compound	symmetry	system	theory	peak figure of merit with holes at 600 K for the lattice scaled from 300 K
AgGaSnSe4	I-4	-	derived from AMSET without the carriers' screening of phonons (r2SCAN's bands fitted to HSE06's, with spin-orbit coupling), and from the phonons' Boltzmann equation (r2SCAN)	0.417
skutterudite Sn3Ir2S3	R-3	-	derived from AMSET without the carriers' screening of phonons (r2SCAN's bands fitted to HSE06's, with spin-orbit coupling), and from the phonons' Boltzmann equation (r2SCAN)	0.091
Sr3InP3	Pnma	-	derived from AMSET without the carriers' screening of phonons (r2SCAN's bands fitted to HSE06's, with spin-orbit coupling), and from the phonons' Boltzmann equation (r2SCAN+rVV10)	0.143
stannite Cu2ZnSiS4	I-42m	-	derived from AMSET without the carriers' screening of phonons (r2SCAN's bands fitted to HSE06's, with spin-orbit coupling), and from the phonons' Boltzmann equation (r2SCAN)	0.222
La2MgNiO6	R-3	-	derived from AMSET without the carriers' screening of phonons (r2SCAN's bands fitted to HSE06's, with spin-orbit coupling), and from the phonons' Boltzmann equation (r2SCAN+U)	0.154
CaY2Te4	P2/m	-	derived from AMSET without the carriers' screening of phonons (r2SCAN's bands fitted to HSE06's, with spin-orbit coupling), and from the phonons' Boltzmann equation (r2SCAN+rVV10)	0.171
Ba3TaSb3O	Pnma	-	derived from AMSET without the carriers' screening of phonons (r2SCAN's bands fitted to HSE06's, with spin-orbit coupling), and from the phonons' Boltzmann equation (r2SCAN+rVV10)	0.173
BeAl2S4	I-42m	-	derived from AMSET without the carriers' screening of phonons (r2SCAN's bands fitted to HSE06's, with spin-orbit coupling), and from the phonons' Boltzmann equation (r2SCAN)	0.0411
Al2SbAs	I-42d	-	derived from AMSET without the carriers' screening of phonons (r2SCAN's bands fitted to HSE06's, with spin-orbit coupling), and from the phonons' Boltzmann equation (r2SCAN+rVV10)	0.087
HgCd4Te5	R3m	-	derived from AMSET without the carriers' screening of phonons (r2SCAN's bands fitted to HSE06's, with spin-orbit coupling), and from the phonons' Boltzmann equation (r2SCAN+rVV10)	0.427
chalcopyrite LiInTe2	I-42d	-	derived from AMSET without the carriers' screening of phonons (r2SCAN's bands fitted to HSE06's, with spin-orbit coupling), and from the phonons' Boltzmann equation (r2SCAN)	0.22
In2Te2Se	Cc	-	derived from AMSET without the carriers' screening of phonons (r2SCAN's bands fitted to HSE06's, with spin-orbit coupling), and from the phonons' Boltzmann equation (r2SCAN+rVV10)	0.363
AgZn2GaS4	I-4	temperature: 300	derived from AMSET without the carriers' screening of phonons (r2SCAN's bands fitted to HSE06's, with spin-orbit coupling), and from the phonons' Boltzmann equation (r2SCAN+rVV10)	0.293
AgInSnS4	Imma	-	derived from AMSET without the carriers' screening of phonons (r2SCAN's bands fitted to HSE06's, with spin-orbit coupling), and from the phonons' Boltzmann equation (r2SCAN)	0.594
KPb	I41/acd	-	derived from AMSET without the carriers' screening of phonons (r2SCAN's bands fitted to HSE06's, with spin-orbit coupling), and from the phonons' Boltzmann equation (r2SCAN)	0.593
wurtzite-stannite Cu2CdSiS4	-	-	derived from AMSET without the carriers' screening of phonons (r2SCAN's bands fitted to HSE06's, with spin-orbit coupling), and from the phonons' Boltzmann equation (r2SCAN)	0.259
half-Heusler TaRuSb	-	-	derived from AMSET without the carriers' screening of phonons (r2SCAN's bands fitted to HSE06's, with spin-orbit coupling), and from the phonons' Boltzmann equation (r2SCAN)	0.3
chalcopyrite AgGaSe2	-	-	derived from AMSET without the carriers' screening of phonons (r2SCAN's bands fitted to HSE06's, with spin-orbit coupling), and from the phonons' Boltzmann equation (r2SCAN)	0.744
AgGaTe2	I-42d	-	derived from AMSET without the carriers' screening of phonons (r2SCAN's bands fitted to HSE06's, with spin-orbit coupling), and from the phonons' Boltzmann equation (r2SCAN)	0.781
CdZnTeSe	R3m	-	derived from AMSET without the carriers' screening of phonons (r2SCAN's bands fitted to HSE06's, with spin-orbit coupling), and from the phonons' Boltzmann equation (r2SCAN+rVV10)	0.152
Cu2Al2Te3S	C2	-	derived from AMSET without the carriers' screening of phonons (r2SCAN's bands fitted to HSE06's, with spin-orbit coupling), and from the phonons' Boltzmann equation (r2SCAN)	0.242
pyrite-type CdSe2	-	-	derived from AMSET without the carriers' screening of phonons (r2SCAN's bands fitted to HSE06's, with spin-orbit coupling), and from the phonons' Boltzmann equation (r2SCAN+rVV10)	0.816
wurtzite-stannite Cu2ZnGeS4	Pmn21	-	derived from AMSET without the carriers' screening of phonons (r2SCAN's bands fitted to HSE06's, with spin-orbit coupling), and from the phonons' Boltzmann equation (r2SCAN)	0.139
Sr3Rh(CN)3	P63/m	-	derived from AMSET without the carriers' screening of phonons (r2SCAN's bands fitted to HSE06's, with spin-orbit coupling), and from the phonons' Boltzmann equation (r2SCAN)	0.16
MgHg2S3	Imm2	-	derived from AMSET without the carriers' screening of phonons (r2SCAN's bands fitted to HSE06's, with spin-orbit coupling), and from the phonons' Boltzmann equation (r2SCAN+rVV10)	0.68
LiZn2InS4	I-42m	-	derived from AMSET without the carriers' screening of phonons (r2SCAN's bands fitted to HSE06's, with spin-orbit coupling), and from the phonons' Boltzmann equation (r2SCAN+rVV10)	0.134
BaTe3	P-421m	-	derived from AMSET without the carriers' screening of phonons (r2SCAN's bands fitted to HSE06's, with spin-orbit coupling), and from the phonons' Boltzmann equation (r2SCAN+rVV10)	1.168
Ag2ZnSiTe4	I-4	temperature: 600, bands: hse06, carriers: holes, doping: 19	derived from AMSET without the carriers' screening of phonons (r2SCAN's bands fitted to HSE06's, with spin-orbit coupling), and from the phonons' Boltzmann equation (r2SCAN+rVV10)	1.03